Compound  Symmetry  Case  Functional  Remark  Result
YTa3Al8  R3m  -  DFT-HSE06  -  mean atomic volume 16.6 Å³ per atom
Ba2AuSb  R-3m  -  DFT-r2SCAN  -  mean atomic volume 35.3 Å³ per atom
LiAgCdSiSe3Te  P1  -  TPSS  -  CBM effective mass 0.17 mₑ
TiAgF6  P-1  +1% biaxial strain in the (001) plane  DFT-HSE06  without LO-TO splitting  highest-frequency Γ mode without LO–TO splitting 658 cm⁻¹
CaPt3B  P4mm  -  DFT-PBEsol  -  bulk elastic modulus 178 GPa
Sr2SSe  R3m  -  PET-MAD-S 1.6 (machine-learned potential)  -  κ_l,avg (300 K) 4.687 W/mK; lattice contribution to the thermal conductivity normal to the c axis at 300 K 4.785 W/mK; lattice thermal conductivity parallel to c (300 K) 4.492 W/mK; orientation-averaged phonon thermal conductivity at 300 K for isotopically pure material 4.764 W/mK
LuRuSn  P4/nmm  -  HSE12s  -  electronic density of states near the Fermi level (within about 0.2 eV) 0.491 states/eV per atom
Sr2TlInCl2Br4  Pm  -  DFT-PBEsol  -  CBM effective mass 0.78 mₑ
W2Ru3Cu3  Amm2  -  DFT-HSE06  -  electronic density of states near the Fermi level (within about 0.2 eV) 0.455 states/eV per atom
Li2GaBSe4  I-4  -  DFT-r2SCAN  -  static dielectric constant κ 8.1
Cd4SnSe5  I4/mmm  -  DFT-PBEsol  -  bulk elastic modulus 67 GPa
NaAg2TlCl6  R3  -  DFT-PBEsol  doubtful  hole effective mass (harmonic mean over directions) 1.566 mₑ